DFT results

We ran PBE0-D3(BJ) on the gas-phase reaction MnCp(CO)2(N2) → MnCp(CO)(N2) + CO and found that its Mn-L bond length in the reactant (L = leaving ligand, bound through C) is 1.779 Å, its total Wiberg-Mayer bond index to the leaving ligand is 1.02, its relaxed force constant of the breaking bond is 322 N/m, its q_Bader(leaving ligand) in the reactant is -0.25 e and its electronic bond dissociation energy without fragment relaxation is 228 kJ mol⁻¹. When the gas-phase reaction MnCp(CO)2(CNMe) → MnCp(CO)2 + CNMe (CNMe: methyl isocyanide) is calculated with PBE0-D3(BJ), the Mn-L bond length in the reactant (L = leaving ligand, bound through C) is 1.827 Å, the total Wiberg-Mayer bond index to the leaving ligand is 0.85, the relaxed force constant of the breaking bond is 278 N/m, the q_Bader(leaving ligand) in the reactant is -0.08 e and the electronic bond dissociation energy without fragment relaxation is 243 kJ mol⁻¹. We ran PBE0-D3(BJ) on the gas-phase reaction MnCp(CO)3 → MnCp(CO)2 + CO and found that its Mn-L bond length in the reactant (L = leaving ligand, bound through C) is 1.777 Å, its total Wiberg-Mayer bond index to the leaving ligand is 1.00, its relaxed force constant of the breaking bond is 333 N/m, its q_Bader(leaving ligand) in the reactant is -0.24 e and its electronic bond dissociation energy without fragment relaxation is 250 kJ mol⁻¹. We ran PBE0-D3(BJ) on the gas-phase reaction MnI(CO)5 → MnI(CO)4 + CO and found that its Mn-L bond length in the reactant (L = leaving ligand, bound through C) is 1.853 Å, its total Wiberg-Mayer bond index to the leaving ligand is 0.71, its relaxed force constant of the breaking bond is 234 N/m, its q_Bader(leaving ligand) in the reactant is -0.11 e and its electronic bond dissociation energy without fragment relaxation is 170 kJ mol⁻¹.